First-principles data

HSE06 predicts that a selenium-for-oxygen substitution in monoclinic ZrO2 (P21/c) (on the 4e site with 3 Zr + 1 O neighbours at a mean 2.21 Å) has a distance from the Se atom to its nearest neighbour, Zr (charge 0) of 2.48 Å and a displacement of the Se atom from the lattice site (charge 0) of 0.89 Å.
vdW-DF2 predicts that N2O on the bare ruthenium (0001) surface (coverage 0.99 per nm², intact) (remark: at best metastable, as a reacted form is lower in r2SCAN+rVV10) has a shortest bond from adsorbate N to surface Ru of 2.05 Å.
r2SCAN predicts that polar orthorhombic (Pca21) ZrO2 with Gd on 6.25% of the cation sites, Sc on 6.25% of the cation sites and compensating vacancies on 3.12% of the O sites (stress-free, one quasi-random Zr28Gd2Sc2O62 cell) (remark: not checked against measurements; a more distorted form of the stress-free polar phase is lower) has a Hill bulk modulus of 199 GPa and a Hill shear modulus of 89 GPa.
PBEsol ΔSCF on r2SCAN+rVV10 geometries predicts that a Si atom (in SiH; bonded to H, and to 3 Rh of the surface) of reacted SiH4 (split into SiH (on Rh) and 3 × H (on Rh)) on clean Rh(111) surface (coverage 1.01 per nm²) (remark: its lab check passed, but had no case like this; other products may be lower) has a core-level Si 2p3/2 binding energy (from the Fermi level, calibrated to one measured line) of 99.27 eV.
HSE06+rVV10 on r2SCAN+rVV10 geometries gives one Pt atom on free-standing monolayer 1H-MoS2 with three empty S columns about one ring (remark: the same calculation in r2SCAN+rVV10 missed its lab check) a binding energy (at its deepest site, against the free atom, positive if bound) of 6.04 eV, an energy relative to the free atom (at the transition state for passing through) of -5.22 eV, an energy relative to an adatom on the pristine sheet (at its deepest site) of -3.15 eV and an energy relative to an adatom on the pristine sheet (at the transition state for passing through) of -2.34 eV.
LDA predicts that (Y, Ta) co-doped anatase TiO2 (1 Y_Ti + 1 Ta_Ti in 16 f.u.) (lowest arrangement found, stress-free, space group P1, the ideal anatase cell's axes a ≤ b) (remark: not checked against measurements; the cell is polar, so this may be a frozen ferroelectric's response; includes local shifts around the defects) has an ionic polarization from formal charges of 2.5 μC/cm².
r2SCAN predicts that a pair of substitutional Mg and S atoms on the Cu sublattice of cubic Cu (Fm-3m) (108-site supercell, 2.63 Å apart, on lattice sites 2.53 Å apart, sharing 4 host neighbours) (remark: this method missed its lab check on indium's pairs in Cu and Ag) has a binding energy (positive if they attract) of 0.187 eV.
vdW-DF2 gives acetic acid adsorbed on W(110), with half a layer of O in threefold hollows (2×1) (coverage 0.88 per nm², intact) a shortest bond from adsorbate O to surface W of 2.30 Å.